[r2SCAN meta-GGA] Ni substituting for Al at the Σ5 (310)[001] symmetric tilt grain boundary in CsCl-type NiAl, substituting for Al 1.9 Å from the boundary plane, one antisite atom per 0.78 nm² (remark: not checked against measurements): bulk-to-segregation-site energy difference for the solute, substitutional in bulk NiAl as reference (negative = exothermic segregation) = 0.11 eV